Calculated properties

According to HSE06, Sc2RuIr (P4/mmm) (remark: doubtful) has a D(E) averaged from about 0.2 eV below to about 0.2 eV above E_F of 0.390 states/eV per atom and a mean magnitude of the group velocity on the Fermi surface of 7.006 10⁵ m/s.
At the rVV10 level, TiCu4Al3 (I4/mmm) shows a D(E) averaged from about 0.2 eV below to about 0.2 eV above E_F of 0.625 states/eV per atom.
According to r²SCAN, rhombohedral Zr₃N₂ (R3̄m, No. 166) (-1.2% uniaxial strain along [1-100]) has a D(E) averaged from about 0.2 eV below to about 0.2 eV above E_F of 0.407 states/eV per atom, an elastic strain energy of 1.933 meV per atom and a stress along the uniaxial loading direction (positive for tension) of -3.480 GPa.
At the PBEsol level, Mg2La2Pd (I4/mmm) (+3% biaxial strain in the (001) plane, other dimensions held) (remark: doubtful) shows a D(E) averaged from about 0.2 eV below to about 0.2 eV above E_F of 0.830 states/eV per atom.